[PBEsol at r2SCAN's lattice] cubic Y2O3 [Ia-3], Hf on Y's site next to Si on Y's site, charge 0, C1 symmetry: mean separation of the defect's silicon atom from 3 neighbouring oxygen atoms = 1.718 Å
[r2SCAN-D4//ωB97X-D3(BJ)] gas-phase dissociative electron attachment e⁻ + Zr(NMe2)3(O2CH) → Zr(NMe2)3⁻ + O2CH (remark: not checked against measurements): 0 K thermochemical limit for the reaction = 5.27 eV
[r2SCAN+rVV10] bare (-111) surface of monoclinic HfO2, surface Hf atom (bonded to 6 O, and to Cl of the adsorbate; 1.3 Å below the adsorbate-free surface's top heavy atom; one of 4 alike) beside reacted SiMeCl3 (split into CH3Cl2Si (on Hf and O) and Cl (on Hf)), adsorbed at an areal density of 0.76/nm² (remark: other products may be lower): minimum Hf–O bond length = 2.05 Å, Hf-O bond length (max) = 2.19 Å, Hf–Cl bond length to the adsorbate = 2.61 Å
[HSE06 on r2SCAN geometries] amorphous In-Ga oxide (In:Ga = 1:5), O atom (bonded to 3 In and 1 Ga at 2.01 to 2.27 Å), defect-free, quenched sample 8 (remark: such values missed their lab check; a learned potential made the glass): ¹⁷O NMR quadrupolar coupling parameter C_Q = 2.91 MHz
[ωB97M-V//ωB97X-D3(BJ)] gaseous GaMe2(hmds), name: (bis(trimethylsilyl)amido)dimethylgallium: rms radius of the anion orbital holding the extra electron after geometry relaxation = 2.2 Å
[DFT (r2SCAN)] amorphous 1:4:1 indium-gallium-zinc oxide, Zn atom (bonded to 5 O; to 4 O without the defect; 3.07 Å from the defect) at interstitial H (charge -1; as a hydroxyl; nearest metals Ga at 2.4 Å, Ga at 2.6 Å, Zn at 2.7 Å, Ga at 2.8 Å and In at 3.0 Å) (remark: not checked against measurements; a learned potential made the glass; it may ionize in a larger cell; metals trap two of the electrons, and in HSE06 such forms are almost never as stable as charge +1; without the cell's charged background, about 0.2 eV higher per unit of positive charge; with the core hole its sign may differ): initial-state Zn 1s binding energy relative to the average for zinc in the defect-free film = 0.10 eV, defect-induced initial-state shift in the Zn 1s binding energy of the same atom = -0.18 eV
[hybrid DFT (HSE06)] N-on-O substitutional defect near the amorphous HfO2/amorphous InGa3Zn2O8 heterointerface, 5.5 Å from interface 1 in a-HfO2, coordinated by 4 Hf (remark: one site in one model): total spin magnetic moment (q = -1) = 0.00 μ_B, N–Hf bond length, the shortest bond of the N atom, in charge state -1 = 1.998 Å, Q(N) from IAO analysis, charge state -1 = -0.91 e
[r2SCAN on HSE06 geometries] alpha-quartz germanium dioxide [P3_121], Mg on the Ge site, charge -1, spin 1/2, about C2 symmetry, nucleus: Mg with 4 O at 1.87 to 1.97 Å, part of the defect, 1.96 Å from the atom with the most spin (remark: the isotropic part lacks core polarization): ²⁵Mg isotropic hyperfine coupling constant = 4.05 MHz, axial component b of the ²⁵Mg hyperfine tensor (A∥ = A_iso + 2b) = 0.10 MHz